First-principles data

Task: estimate the r2SCAN meta-GGA result for La2Lu2Si3 (P-6m2) (P = 1.5 GPa).
Answer: near-Fermi-level density of states (DOS, window half-width ≈ 0.2 eV) 1.058 states/eV per atom

Task: estimate the r2SCAN meta-GGA result for TaTiWMo (Pmmn) (-1.5% uniaxial deformation along [100]).
Answer: near-Fermi-level density of states (DOS, window half-width ≈ 0.2 eV) 0.954 states/eV per atom, E(ε) − E(0) 2.569 meV/atom and stress along the uniaxial loading direction (positive for tension) -3.226 GPa

Task: estimate the DFT (PBEsol) result for α-Sn (Fd-3m).
Answer: near-Fermi-level density of states (DOS, window half-width ≈ 0.2 eV) 0.068 states/eV per atom, isotropic shear modulus μ (Hill approximation) 22.16 GPa, polycrystalline Young's modulus (Hill) 56.54 GPa, single-crystal elastic constant C11 62.48 GPa, single-crystal elastic constant C12 31.72 GPa and single-crystal elastic constant C44 28.31 GPa
In experiments on it, the C11 is 69.1 GPa (α (diamond cubic)), the C12 is 29.3 GPa (gray tin) and the C44 is 36.2 GPa (gray tin). In experiments on Sn (I41/amd), the shear modulus is 20.8 GPa and the Young's modulus is 45 GPa (approximate).

Task: estimate the DFT (PBEsol) result for Li3TaTe4 (Pm-3m).
Answer: near-Fermi-level density of states (DOS, window half-width ≈ 0.2 eV) 0.988 states/eV per atom

Task: estimate the DFT (PBE) result for CoNiSi4 (P4/mmm).
Answer: near-Fermi-level density of states (DOS, window half-width ≈ 0.2 eV) 0.199 states/eV per atom

Q: What does RPBE give for Fe2PtNi (C2/m)?
A: The near-Fermi-level density of states (DOS, window half-width ≈ 0.2 eV) is 0.847 states/eV per atom, the Fermi-surface average of vF is 3.165 10⁵ m/s, the spin polarisation near the Fermi level is -60.58 % and the largest on-site spin moment is 2.814 μB.

Task: estimate the DFT (PBEsol) result for W2CoB2 (Immm) (P = 2 GPa).
Answer: near-Fermi-level density of states (DOS, window half-width ≈ 0.2 eV) 0.474 states/eV per atom

Q: What does PBE+D3(BJ) give for Na2VF6 (P-3m1) (remark: doubtful: the average over energy may be far from the value at the Fermi level itself, and can even change the other way)?
A: The near-Fermi-level density of states (DOS, window half-width ≈ 0.2 eV) is 0.654 states/eV per atom.